First-principles data

formula  symmetry  method  formation energy from the elements [eV per atom]
ordered Sb2Se1.5S1.5  R3m, #160  HSE06+D3  -0.25